Relaxed structures from a DFT study of Ti on Al's site at the perfect basal screw dislocation in AlN (P63mc)

They can include metastable forms and reference structures, such as a clean host or a free molecule. Learned potentials proposed many of the starting structures, and made any amorphous part.

The defect in the dipole's cell (Al287N288Ti, net moment 1 μB), relaxed in r2SCAN:
576
Lattice="16.2484 -14.9327 1.5532 16.1962 14.9327 -1.5536 0 0 12.4276" pbc="T T T"
N 22.722 7.171 -0.655
Al 10.136 7.762 -0.599
Al 20.929 7.768 -0.479
N 20.935 9.666 -0.458
Al 11.936 10.242 -0.452
N 20.927 4.705 -0.372
Al 11.945 5.281 -0.386
N 11.931 7.177 -0.439
N 17.326 7.181 -0.367
Al 15.532 7.768 -0.361
N 15.535 9.663 -0.362
Al 17.328 10.255 -0.358
N 15.538 4.688 -0.28
Al 17.328 5.285 -0.292
N 17.324 12.153 -0.289
Al 15.531 12.741 -0.265
N 11.928 2.19 -0.161
Al 20.903 2.807 -0.223
N 17.316 2.197 -0.118
Al 15.529 2.79 -0.13
N 15.558 -0.302 0.121
Al 17.342 0.298 0.097
N 20.943 -0.3 0.184
Al 11.959 0.288 0.161
N 3.778 2.198 0.182
Al 29.051 2.785 0.179
N 17.362 -2.775 0.29
Al 15.559 -2.205 0.267
Al 22.704 0.325 0.252
N 25.397 2.185 0.321
N 11.961 -2.797 0.359
Al 20.958 -2.197 0.384
N 10.199 -0.309 0.353
Al 10.176 -2.194 0.504
Al 7.444 2.788 0.518
N 10.159 -5.271 0.625
Al 22.763 -4.673 0.624
N 22.748 -2.774 0.595
N 7.443 4.684 0.582
Al 25.442 5.272 0.604
N 26.388 -5.272 0.931
Al 6.533 -4.673 0.931
N 9.22 7.171 0.939
Al 23.636 7.764 0.873
N 6.522 -2.774 0.961
Al 23.662 2.789 1.037
N 23.657 4.685 0.974
Al 9.228 5.272 0.952
Al 26.399 -2.196 1.052
N 20.02 7.186 1.091
Al 12.838 7.764 1.122
N 12.841 9.657 1.109
Al 20.025 10.252 1.113
N 28.186 -2.798 1.197
Al 4.731 -2.2 1.172
N 26.421 -0.311 1.203
N 9.179 2.186 1.237
N 12.848 4.686 1.195
Al 20.02 5.292 1.181
N 14.633 7.176 1.193
Al 18.226 7.771 1.177
N 18.229 9.666 1.187
Al 14.634 10.25 1.192
Al 6.482 0.323 1.304
N 18.229 4.696 1.269
Al 14.639 5.28 1.258
N 14.634 12.145 1.272
Al 18.227 12.738 1.274
N 4.72 -0.303 1.373
N 31.778 -0.292 1.433
Al 28.179 0.285 1.398
N 14.627 2.193 1.44
N 19.996 2.201 1.373
Al 12.84 2.791 1.378
Al 18.215 2.797 1.412
Al 1.121 0.298 1.461
N 14.653 -12.724 1.665
Al 18.247 -12.141 1.703
N 12.873 -0.303 1.73
N 18.25 -0.293 1.678
Al 14.653 0.291 1.655
Al 20.03 0.311 1.688
N 28.146 2.184 1.721
N 18.267 -10.246 1.849
N 14.656 -2.786 1.841
Al 18.257 -2.19 1.838
Al 4.686 2.805 1.78
N 12.855 -10.26 1.917
Al 14.642 -9.672 1.882
Al 20.059 -9.642 1.932
N 18.27 -5.263 1.926
Al 14.665 -4.688 1.917
N 20.049 -2.781 1.938
Al 12.866 -2.199 1.885
Al 9.223 0.273 1.899
N 6.439 2.175 1.938
Al 26.371 2.794 1.886
N 14.58 -7.798 2.01
N 20.079 -7.749 2.029
Al 12.827 -7.163 2.007
Al 18.297 -7.153 1.956
N 12.862 -5.273 2.001
Al 20.063 -4.675 1.998
N 23.724 -0.294 1.952
N 9.236 -2.778 2.102
N 26.37 4.679 2.111
Al 6.511 5.27 2.125
N 9.232 -7.761 2.17
Al 23.675 -7.169 2.236
N 23.68 -5.266 2.203
Al 9.245 -4.678 2.194
Al 23.679 -2.189 2.161
N 7.451 -5.266 2.46
Al 25.473 -4.68 2.469
Al 7.454 -2.189 2.502
Al 22.724 5.272 2.539
N 22.722 7.171 2.452
Al 10.135 7.762 2.508
N 25.462 -2.78 2.561
N 10.158 4.683 2.553
Al 20.929 7.768 2.628
N 20.935 9.666 2.649
N 3.821 -2.784 2.725
N 7.502 -0.295 2.711
N 22.657 2.177 2.724
N 20.928 4.705 2.735
Al 11.945 5.281 2.721
N 11.931 7.177 2.668
N 17.326 7.181 2.739
Al 15.532 7.767 2.746
N 15.534 9.662 2.745
Al 11.935 10.241 2.656
Al 17.328 10.254 2.75
Al 29.089 -2.2 2.779
Al 25.444 0.272 2.764
Al 10.154 2.796 2.778
N 15.538 4.688 2.827
Al 17.328 5.285 2.814
N 17.325 12.149 2.819
Al 15.533 12.738 2.843
N 29.095 -0.306 2.935
N 11.928 2.19 2.946
Al 20.903 2.808 2.884
N 2.026 -0.297 2.988
Al 3.808 0.308 2.975
Al 30.872 0.292 3.008
N 17.316 2.199 2.99
Al 15.528 2.79 2.976
N 17.345 -12.739 3.229
Al 15.557 -12.149 3.245
N 15.558 -0.296 3.229
Al 17.342 0.301 3.204
N 20.943 -0.301 3.291
Al 11.959 0.288 3.267
N 3.775 2.199 3.289
Al 29.058 2.79 3.286
N 15.569 -10.257 3.399
Al 17.356 -9.65 3.402
N 17.352 -2.782 3.397
Al 15.558 -2.193 3.374
Al 22.703 0.325 3.359
N 25.397 2.184 3.428
N 20.963 -10.231 3.485
Al 11.958 -9.651 3.499
N 17.351 -7.752 3.474
Al 15.546 -7.165 3.49
N 15.562 -5.273 3.475
Al 17.355 -4.678 3.466
N 11.96 -2.797 3.468
Al 20.957 -2.198 3.492
N 10.199 -0.309 3.46
N 11.927 -7.757 3.562
Al 20.975 -7.163 3.596
N 20.971 -5.266 3.57
Al 11.957 -4.688 3.563
Al 10.175 -2.194 3.611
Al 7.445 2.788 3.625
Al 10.142 -7.168 3.713
N 10.158 -5.27 3.733
Al 22.763 -4.672 3.732
N 22.748 -2.773 3.703
N 7.444 4.684 3.689
Al 25.441 5.272 3.711
N 22.764 -7.763 3.767
N 26.387 -5.272 4.038
Al 6.533 -4.673 4.038
N 9.219 7.171 4.047
Al 23.635 7.764 3.982
N 6.522 -2.774 4.068
Al 23.662 2.789 4.144
N 23.657 4.685 4.082
Al 9.229 5.272 4.06
Al 26.399 -2.195 4.159
N 20.019 7.186 4.198
Al 12.839 7.764 4.229
N 12.842 9.657 4.216
Al 20.025 10.253 4.22
N 28.186 -2.8 4.304
Al 4.731 -2.2 4.279
N 26.421 -0.31 4.31
N 9.179 2.186 4.344
N 12.849 4.687 4.301
Al 20.019 5.292 4.288
N 14.633 7.176 4.3
Al 18.225 7.771 4.284
N 18.229 9.666 4.295
Al 14.634 10.249 4.299
Al 6.482 0.323 4.41
N 18.229 4.697 4.376
Al 14.64 5.28 4.365
N 14.634 12.145 4.38
Al 18.227 12.739 4.38
N 4.72 -0.303 4.48
N 31.78 -0.298 4.542
Al 28.179 0.288 4.503
N 14.626 2.195 4.548
N 19.995 2.201 4.48
Al 12.839 2.792 4.485
Al 18.214 2.798 4.519
Al 1.121 0.299 4.567
N 14.649 -12.742 4.777
Al 18.244 -12.136 4.805
N 12.873 -0.303 4.837
N 18.248 -0.295 4.783
Al 14.652 0.295 4.763
Al 20.029 0.31 4.795
N 28.147 2.189 4.825
N 18.26 -10.236 4.948
N 14.659 -2.788 4.944
Al 18.253 -2.193 4.943
Al 4.684 2.806 4.885
N 12.871 -10.247 5.021
Al 14.663 -9.654 4.962
Al 20.052 -9.641 5.035
N 14.653 -7.76 5.038
Al 18.256 -7.162 5.04
N 18.259 -5.268 5.029
Al 14.657 -4.682 5.025
N 20.045 -2.784 5.044
Al 12.866 -2.198 4.992
Al 9.223 0.273 5.006
N 6.438 2.176 5.044
Al 26.371 2.796 4.992
N 20.052 -7.747 5.125
Al 12.856 -7.17 5.097
N 12.864 -5.277 5.107
Al 20.055 -4.68 5.103
N 23.724 -0.294 5.059
N 9.236 -2.778 5.21
N 26.374 4.682 5.217
Al 6.509 5.27 5.23
N 9.229 -7.761 5.28
Al 23.676 -7.169 5.344
N 23.68 -5.266 5.31
Al 9.245 -4.678 5.302
Al 23.679 -2.189 5.268
N 7.45 -5.265 5.568
Al 25.473 -4.679 5.576
Al 7.454 -2.189 5.61
Al 22.722 5.271 5.645
N 22.718 7.171 5.558
Al 10.138 7.763 5.614
N 25.461 -2.78 5.668
N 10.16 4.682 5.659
Al 20.927 7.768 5.734
N 3.821 -2.784 5.832
N 7.502 -0.294 5.818
N 22.656 2.176 5.83
N 20.926 4.705 5.841
Al 11.946 5.282 5.828
N 11.933 7.177 5.775
N 17.326 7.181 5.847
N 20.935 9.666 5.756
Al 11.937 10.242 5.762
Al 29.089 -2.199 5.885
Al 25.443 0.273 5.871
Al 10.154 2.796 5.885
N 15.538 4.689 5.934
Al 17.328 5.286 5.922
Al 15.532 7.768 5.853
N 15.535 9.663 5.852
Al 17.328 10.255 5.857
N 17.325 12.152 5.926
Al 15.532 12.74 5.95
N 29.095 -0.304 6.04
Al 20.902 2.807 5.991
N 2.026 -0.296 6.094
Al 3.808 0.309 6.081
Al 30.873 0.293 6.113
N 11.928 2.19 6.052
N 17.316 2.198 6.096
Al 15.528 2.791 6.084
N 17.343 -12.735 6.333
Al 15.554 -12.144 6.346
N 15.558 -0.296 6.335
Al 17.342 0.3 6.31
N 20.942 -0.302 6.397
Al 11.959 0.288 6.374
N 3.776 2.2 6.396
Al 29.058 2.791 6.392
N 15.565 -10.249 6.495
Al 17.356 -9.649 6.508
N 17.352 -2.783 6.504
Al 15.558 -2.194 6.48
Al 22.703 0.324 6.465
N 25.396 2.185 6.533
N 20.96 -10.228 6.588
Al 11.964 -9.651 6.603
N 17.354 -7.753 6.583
Al 15.558 -7.163 6.575
N 15.562 -5.269 6.578
Al 17.355 -4.678 6.573
N 11.961 -2.799 6.573
Al 20.955 -2.199 6.598
N 10.2 -0.309 6.567
N 11.946 -7.756 6.655
Al 20.963 -7.165 6.695
N 20.967 -5.267 6.673
Al 11.958 -4.692 6.668
Al 10.176 -2.195 6.718
Al 7.445 2.788 6.731
Al 10.15 -7.17 6.815
N 10.159 -5.272 6.839
Al 22.761 -4.673 6.838
N 22.746 -2.774 6.809
N 7.445 4.684 6.793
Al 25.439 5.272 6.816
N 22.757 -7.762 6.87
N 26.389 -5.272 7.144
Al 6.532 -4.672 7.145
Al 23.633 7.764 7.085
N 6.521 -2.773 7.175
N 23.655 4.684 7.187
Al 9.23 5.272 7.165
N 9.222 7.172 7.151
Al 26.4 -2.195 7.266
Al 23.66 2.789 7.251
N 20.019 7.186 7.305
Al 12.839 7.765 7.336
N 12.842 9.657 7.323
Al 20.024 10.253 7.327
N 28.186 -2.798 7.411
Al 4.731 -2.199 7.386
N 26.421 -0.31 7.417
N 12.849 4.687 7.408
Al 20.019 5.292 7.395
N 14.633 7.177 7.407
Al 18.225 7.771 7.392
N 18.229 9.667 7.402
Al 14.634 10.25 7.406
Al 6.482 0.323 7.517
N 9.18 2.186 7.45
N 18.229 4.696 7.483
Al 14.64 5.28 7.472
N 14.634 12.146 7.487
Al 18.226 12.741 7.488
N 4.72 -0.302 7.586
Al 28.179 0.287 7.609
N 19.995 2.2 7.587
Al 12.84 2.792 7.592
Al 18.214 2.798 7.626
N 31.779 -0.294 7.65
Al 1.121 0.299 7.673
N 14.627 2.195 7.654
N 14.65 -12.74 7.882
Al 18.243 -12.135 7.91
N 12.873 -0.303 7.943
N 18.248 -0.295 7.889
Al 14.652 0.294 7.87
Al 20.029 0.31 7.902
N 28.145 2.187 7.93
N 14.659 -2.788 8.05
Al 18.254 -2.194 8.05
Al 4.686 2.805 7.99
N 12.87 -10.247 8.129
N 18.26 -10.236 8.053
Al 14.663 -9.654 8.059
Al 20.052 -9.641 8.141
N 14.652 -7.76 8.112
Al 18.256 -7.162 8.143
N 18.26 -5.268 8.135
Al 14.657 -4.682 8.129
Al 12.866 -2.199 8.098
Al 9.223 0.273 8.113
Al 26.369 2.795 8.098
N 20.052 -7.747 8.231
Al 12.856 -7.171 8.2
N 12.864 -5.277 8.214
Al 20.055 -4.68 8.209
N 20.045 -2.784 8.151
N 23.724 -0.294 8.166
N 6.439 2.175 8.15
N 9.236 -2.778 8.316
N 26.368 4.68 8.322
Al 6.513 5.27 8.335
N 9.225 -7.761 8.379
Al 23.679 -7.169 8.446
N 23.682 -5.266 8.414
Al 9.244 -4.678 8.407
Al 23.679 -2.189 8.373
N 7.449 -5.265 8.674
Al 25.475 -4.679 8.682
Al 7.454 -2.189 8.716
N 22.721 7.172 8.665
Al 10.137 7.763 8.721
N 25.462 -2.78 8.774
N 10.159 4.682 8.766
Al 22.723 5.272 8.752
Al 20.928 7.768 8.842
N 3.821 -2.783 8.939
N 7.502 -0.294 8.925
N 22.656 2.176 8.937
N 20.927 4.705 8.948
Al 11.945 5.282 8.935
N 11.932 7.177 8.882
N 20.935 9.667 8.863
Al 11.936 10.243 8.869
Al 29.09 -2.197 8.993
Al 25.444 0.272 8.978
Al 10.154 2.796 8.992
N 15.538 4.688 9.041
Al 17.328 5.285 9.029
N 17.326 7.181 8.954
Al 15.532 7.768 8.96
N 15.535 9.663 8.959
Al 17.328 10.255 8.964
N 17.324 12.152 9.032
N 29.097 -0.3 9.148
Al 20.902 2.807 9.098
Al 15.532 12.741 9.056
N 2.026 -0.292 9.203
Al 3.809 0.309 9.189
Al 30.874 0.3 9.222
N 11.928 2.19 9.159
N 17.316 2.198 9.203
Al 15.528 2.79 9.191
N 17.345 -12.737 9.439
Al 15.556 -12.146 9.448
N 15.558 -0.296 9.441
Al 17.343 0.301 9.417
N 20.943 -0.302 9.503
Al 11.959 0.288 9.481
N 3.778 2.199 9.503
Al 29.051 2.785 9.499
N 15.569 -10.253 9.592
Al 17.357 -9.649 9.613
N 17.352 -2.783 9.612
Al 15.558 -2.194 9.587
Al 22.703 0.324 9.572
N 25.397 2.184 9.641
N 20.965 -10.23 9.691
Al 11.956 -9.652 9.707
N 11.922 -7.758 9.748
N 17.352 -7.751 9.693
Al 15.548 -7.165 9.658
N 15.562 -5.273 9.68
Al 17.356 -4.678 9.68
N 11.96 -2.798 9.678
Al 20.958 -2.198 9.703
N 10.199 -0.309 9.673
Al 20.979 -7.163 9.792
N 20.973 -5.265 9.777
Al 11.957 -4.688 9.773
Al 10.175 -2.194 9.824
Al 7.445 2.788 9.838
Al 10.138 -7.168 9.915
N 10.157 -5.27 9.945
Al 22.765 -4.672 9.943
N 22.749 -2.773 9.915
N 7.444 4.684 9.901
Al 25.441 5.272 9.923
N 22.768 -7.763 9.972
Al 23.636 7.764 10.194
N 26.389 -5.271 10.251
Al 6.533 -4.673 10.252
N 6.522 -2.774 10.282
N 23.656 4.685 10.294
Al 9.229 5.272 10.273
N 9.221 7.172 10.259
Al 26.4 -2.196 10.372
Al 23.661 2.789 10.357
N 20.02 7.186 10.412
Al 12.839 7.765 10.443
N 12.842 9.657 10.43
Al 20.025 10.253 10.434
N 28.187 -2.797 10.518
Al 4.731 -2.2 10.493
N 26.421 -0.311 10.524
N 12.849 4.686 10.516
Al 20.019 5.292 10.502
N 14.633 7.176 10.514
Al 18.226 7.771 10.499
N 18.229 9.667 10.508
Al 14.634 10.25 10.513
Al 6.482 0.324 10.624
N 9.179 2.186 10.557
N 18.229 4.696 10.59
Al 14.639 5.28 10.579
N 14.634 12.146 10.593
Al 18.226 12.741 10.593
N 4.721 -0.303 10.693
Al 28.178 0.285 10.718
N 19.996 2.201 10.694
Al 12.84 2.791 10.699
Al 18.215 2.797 10.733
N 31.78 -0.292 10.755
Al 1.119 0.307 10.78
N 14.627 2.193 10.762
N 14.652 -12.727 10.992
Al 18.247 -12.138 11.013
N 18.25 -0.294 10.995
Al 14.652 0.292 10.978
Al 20.03 0.31 11.008
N 28.144 2.184 11.04
Al 14.642 -9.67 11.14
N 14.575 -7.793 11.135
N 12.873 -0.303 11.05
Al 4.685 2.806 11.099
N 12.856 -10.259 11.234
N 18.269 -10.241 11.152
Al 20.062 -9.64 11.244
Al 18.3 -7.154 11.229
N 18.271 -5.263 11.238
Al 14.665 -4.687 11.237
N 14.657 -2.787 11.152
Al 12.867 -2.199 11.204
Al 18.257 -2.191 11.155
Al 9.223 0.273 11.22
Al 26.369 2.795 11.206
N 20.083 -7.748 11.325
Al 12.823 -7.162 11.288
N 12.862 -5.273 11.32
Al 20.064 -4.676 11.314
N 20.05 -2.781 11.257
N 23.724 -0.294 11.273
N 6.439 2.176 11.258
N 9.236 -2.778 11.423
N 26.37 4.682 11.43
Al 6.511 5.271 11.444
N 9.231 -7.761 11.489
N 23.681 -5.266 11.522
Al 9.245 -4.678 11.515
Al 23.679 -2.189 11.481
Al 23.677 -7.169 11.554
N 7.45 -5.266 11.781
Al 25.474 -4.68 11.789
Al 7.454 -2.189 11.823
N 25.462 -2.78 11.881
N 10.158 4.683 11.873
Al 22.724 5.271 11.859
N 3.82 -2.783 12.046
N 7.502 -0.294 12.032
N 22.657 2.177 12.044
Al 29.091 -2.197 12.1
Al 25.444 0.272 12.085
Al 10.154 2.796 12.099
N 2.025 -0.291 12.306
N 29.097 -0.3 12.255
Al 3.809 0.308 12.295
Al 30.875 0.302 12.325
N 17.34 -12.721 12.547
Al 15.554 -12.119 12.56
N 15.565 -10.188 12.709
Al 17.393 -9.665 12.721
N 20.961 -10.228 12.802
Al 11.961 -9.653 12.817
N 17.493 -7.773 12.8
Ti 15.594 -7.284 12.78
N 15.579 -5.225 12.791
Al 17.369 -4.669 12.787
N 11.943 -7.755 12.869
Al 20.973 -7.165 12.908
N 20.97 -5.267 12.888
Al 11.958 -4.689 12.882
Al 10.147 -7.17 13.028
N 22.764 -7.762 13.083
